DFT (r2SCAN) predicts that Cd8Zn24OTe31 (space group #160) has a volumetric mass density of 5.68 g cm⁻³, an energy above the convex hull of competing phases of 39 meV atom⁻¹ and a cohesive energy per atom of 2.39 eV per atom. DFT (r2SCAN) predicts that SrSi2S5 (space group #122) has a volumetric mass density of 2.65 g cm⁻³, an energy above the convex hull of competing phases of -5 meV atom⁻¹ and a cohesive energy per atom of 4.47 eV per atom. DFT (r2SCAN) predicts that V12C7 (space group #160) (no spin) has a volumetric mass density of 5.83 g cm⁻³, a cohesive energy per atom of 6.30 eV per atom and a density of states at the Fermi energy of 0.533 per eV per atom. r²SCAN+rVV10 predicts that Cs2NaAs (space group #63) has a volumetric mass density of 3.69 g cm⁻³, an energy above the convex hull of competing phases of 8 meV atom⁻¹ and a cohesive energy per atom of 1.92 eV per atom. r²SCAN+rVV10 gives BaSr7In4O12Cl4 (space group Cm) a volumetric mass density of 5.25 g cm⁻³, an energy above the convex hull of competing phases of 22 meV atom⁻¹ and a cohesive energy per atom of 5.00 eV per atom. r²SCAN+rVV10 predicts that Ra(NO3)2 (space group #11) has a volumetric mass density of 4.19 g cm⁻³, an energy above the convex hull of competing phases of 30 meV atom⁻¹ and a cohesive energy per atom of 4.33 eV per atom. DFT (r2SCAN) gives Ta3Mo2Ni4 (space group I4/mmm) a volumetric mass density of 12.70 g cm⁻³, an energy above the convex hull of competing phases of 37 meV atom⁻¹, a cohesive energy per atom of 6.22 eV per atom and a density of states at the Fermi energy of 0.46 per eV per atom. DFT (r2SCAN) predicts that Ti4Ge2C3 (space group #164) has a volumetric mass density of 5.52 g cm⁻³, an energy above the convex hull of competing phases of 93 meV atom⁻¹, a cohesive energy per atom of 6.24 eV per atom and a density of states at the Fermi energy of 0.26 per eV per atom. DFT (r2SCAN) gives Hf3Al3C5 (space group #194) a volumetric mass density of 8.60 g cm⁻³, an energy above the convex hull of competing phases of -4 meV atom⁻¹, a cohesive energy per atom of 6.89 eV per atom and a density of states at the Fermi energy of 0.07 per eV per atom. DFT (r2SCAN) predicts that CaHf4O9 (space group #2) has a volumetric mass density of 9.00 g cm⁻³, an energy above the convex hull of competing phases of 8 meV atom⁻¹ and a cohesive energy per atom of 7.56 eV per atom. r²SCAN+rVV10 gives HgCd3Te8 (space group #148) a volumetric mass density of 6.97 g cm⁻³, an energy above the convex hull of competing phases of 57 meV atom⁻¹ and a cohesive energy per atom of 2.29 eV per atom. DFT (r2SCAN) gives BaBeNH3 (space group #62) a volumetric mass density of 3.70 g cm⁻³ and a cohesive energy per atom of 3.60 eV per atom. r²SCAN+rVV10 gives Cs2CuNbTe4 (space group #70) a volumetric mass density of 5.00 g cm⁻³, an energy above the convex hull of competing phases of 5 meV atom⁻¹ and a cohesive energy per atom of 3.63 eV per atom. DFT (r2SCAN) gives Ca2MgSeS2 (space group #156) a volumetric mass density of 3.10 g cm⁻³, an energy above the convex hull of competing phases of 39 meV atom⁻¹ and a cohesive energy per atom of 4.50 eV per atom. DFT (LDA) predicts that LaWN3 (space group #15) has a volumetric mass density of 7.69 g cm⁻³ and an energy above the convex hull of competing phases of 136 meV atom⁻¹. DFT (r2SCAN) predicts that Na2Mo4O13 (space group #2) has a volumetric mass density of 4.03 g cm⁻³, an energy above the convex hull of competing phases of 5 meV atom⁻¹ and a cohesive energy per atom of 5.39 eV per atom. r²SCAN+rVV10 gives Mo2O5(TeO3) (space group #2) a volumetric mass density of 4.91 g cm⁻³, an energy above the convex hull of competing phases of 70 meV atom⁻¹ and a cohesive energy per atom of 5.15 eV per atom. DFT (r2SCAN) predicts that CsTa13Nb8Si14N42 (space group P-6) has a volumetric mass density of 7.09 g cm⁻³, an energy above the convex hull of competing phases of 52 meV atom⁻¹, a cohesive energy per atom of 6.67 eV per atom and a density of states at the Fermi energy of 0.30 per eV per atom. DFT (r2SCAN) predicts that Mn6Ge (space group P-1) has a volumetric mass density of 6.63 g cm⁻³, an energy above the convex hull of competing phases of 48 meV atom⁻¹, a cohesive energy per atom of 3.37 eV per atom and a density of states at the Fermi energy of 0.71 per eV per atom. DFT (r2SCAN) gives LaNiGa (space group #62) a volumetric mass density of 7.56 g cm⁻³, an energy above the convex hull of competing phases of 41 meV atom⁻¹, a cohesive energy per atom of 4.38 eV per atom and a density of states at the Fermi energy of 0.62 per eV per atom. r²SCAN+rVV10 gives NbInB (space group #63) a volumetric mass density of 7.67 g cm⁻³, a cohesive energy per atom of 5.63 eV per atom and a density of states at the Fermi energy of 0.41 per eV per atom. DFT (r2SCAN) gives B2 CoAl (space group Pm-3m) a volumetric mass density of 6.27 g cm⁻³, an energy above the convex hull of competing phases of -98 meV atom⁻¹, a cohesive energy per atom of 4.70 eV per atom and a density of states at the Fermi energy of 0.18 per eV per atom. Experiment gives it a density of 6.04 g/cm³. DFT (r2SCAN) gives Na2Mg2NiGa4Al18Ti2O41 (space group R3m) a volumetric mass density of 3.96 g cm⁻³, an energy above the convex hull of competing phases of 23 meV atom⁻¹ and a cohesive energy per atom of 6.03 eV per atom. DFT-PBEsol predicts that YHf2ZrN4 (space group R-3m) has a volumetric mass density of 10.18 g cm⁻³, an energy above the convex hull of competing phases of 18 meV atom⁻¹ and a density of states at the Fermi energy of 0.28 per eV per atom. DFT (r2SCAN) predicts that FeAl3Sb4 (space group #115) has a volumetric mass density of 4.48 g cm⁻³, an energy above the convex hull of competing phases of 145 meV atom⁻¹ and a cohesive energy per atom of 3.27 eV per atom. DFT (r2SCAN) predicts that GeSb4S8 (space group #216) has a volumetric mass density of 3.93 g cm⁻³ and a cohesive energy per atom of 3.18 eV per atom. r²SCAN+rVV10 gives Zn3AsTe2 (space group P-3m1) a volumetric mass density of 5.56 g cm⁻³, an energy above the convex hull of competing phases of 128 meV atom⁻¹, a cohesive energy per atom of 2.48 eV per atom and a density of states at the Fermi energy of 0.15 per eV per atom. r²SCAN+U gives SrFeO3 (space group #194) a volumetric mass density of 5.39 g cm⁻³, an energy above the convex hull of competing phases of 27 meV atom⁻¹ and a density of states at the Fermi energy of 0.20 per eV per atom. Experimentally, SrFeO3 (perovskite, Pm-3m) has a density of 5.488 g/cm³ (from unit-cell volume). DFT (r2SCAN) gives Mg35Se (space group #187) a volumetric mass density of 1.92 g cm⁻³, an energy above the convex hull of competing phases of 66 meV atom⁻¹, a cohesive energy per atom of 1.75 eV per atom and a density of states at the Fermi energy of 0.40 per eV per atom. r²SCAN+rVV10 gives Rb3Zr2I7 (space group #51) a volumetric mass density of 4.67 g cm⁻³, an energy above the convex hull of competing phases of 55 meV atom⁻¹ and a cohesive energy per atom of 3.38 eV per atom. r²SCAN+rVV10 predicts that Lu5Tl4B8 (space group R-3m) has a volumetric mass density of 11.15 g cm⁻³, an energy above the convex hull of competing phases of 45 meV atom⁻¹, a cohesive energy per atom of 5.44 eV per atom and a density of states at the Fermi energy of 0.33 per eV per atom. DFT (r2SCAN) gives Sc2MoC2Cl (space group P-3m1) a volumetric mass density of 4.99 g cm⁻³, a cohesive energy per atom of 6.01 eV per atom and a density of states at the Fermi energy of 0.285 per eV per atom.